Computed values

According to r²SCAN, Sr2AlIrO6 (space group Fm-3m, #225) has a field gradient Vzz (Sr) of 0.04 ×10²¹ V/m², a field gradient's asymmetry (Sr) of 0.00, a quadrupole coupling size (Sr) of 0.295 MHz, a highest NQR line (Sr) of 0.049 MHz, a field gradient Vzz (Al) of -0.02 ×10²¹ V/m² and a field gradient Vzz (O) of 9.49 ×10²¹ V/m².
According to r²SCAN, AcNiH4 (space group P21/m) has a nearest neighbours (Ni–H) of 1.62 Å and a nearest neighbours (Ac–H) of 2.54 Å.
At the r2SCAN+U+rVV10 level, Rb2InTiI6 (space group P-1, #2) shows a mean Bader basin volume (Rb) of 32.1 Å³, a mean Bader basin volume (In) of 29.2 Å³, a mean Bader basin volume (Ti) of 11.8 Å³ and a mean Bader basin volume (I) of 52.1 Å³.
According to HSE, Ba2MgIrO6 (space group Fm-3m, #225) has a calculated band gap of 1.64 eV.
At the r²SCAN level, Ag6ZnIn2 (space group P42/mnm, #136) shows a mean interband ε2 from 800 to 2500 nm of 22.
At the r2SCAN+rVV10 level, C28H26Cu2N6S4 (space group P-1) shows an electron density of states mass of 7.6 m_e, an effective density of conduction states at 300 K of 5.3e+20 per cm³, a distance to the next conduction band of 0.39 eV, a hole mass of 3.2 m_e, a hole density of states mass of 8.3 m_e and an effective density of valence states at 300 K of 6e+20 per cm³.
At the r²SCAN level, Sr6Sn5N2 (space group Pmmn, #59) shows a states at the Fermi level of 0.13 per eV per atom.
According to r²SCAN, SrZn12 (space group I4/mmm, #139) has a width of hyperbolic range of 0.00 eV and a mean interband ε2 from 800 to 2500 nm of 58.
According to r2SCAN+rVV10, Nb2OTe4Cl10 (space group P-1) has a calculated least direct gap of 1.24 eV and a calculated band gap with spin-orbit coupling of 1.14 eV.
According to r²SCAN, PdPt3 (space group I4/mmm) has a plasma frequency of 6.85 eV, a rms Fermi velocity of 4.40 ×10⁵ m/s, a resistivity times mean free path of 5.57 ×10⁻¹⁶ Ω m², a lowest plasma frequency of 6.35 eV, a highest plasma frequency of 7.09 eV and a resistivity times mean free path along best axis of 5.36 ×10⁻¹⁶ Ω m².
At the r²SCAN level, CaMgSi (space group Pnma, #62) shows a distance to the next valence band of 0.03 eV.
At the r²SCAN level, Ca3AgAl3 (space group C2/m, #12) shows a colour CIELAB (L*) of 82, a colour CIELAB (a*) of 0.00, a colour CIELAB (b*) of 5 and a colour CIELAB (C*) of 5.
According to r2SCAN+rVV10 shifted to the HSE06 gap, RbGaZrBr6 (space group P-31c, #163) has a refractive index at 589 nm (across c) of 2.27 and a refractive index at 589 nm (along c) of 1.97.
At the r2SCAN+rVV10 level, RbK2MgCl5 (space group Immm) shows a calculated least direct gap of 5.36 eV.
According to r²SCAN, CaCuTeF (space group P4/nmm, #129) has a hydrostatic bulk modulus of 62.9 GPa.
At the r²SCAN level, CrPt5As (space group P4/mmm, #123) shows a calculated band gap with spin-orbit coupling of 0.00 eV.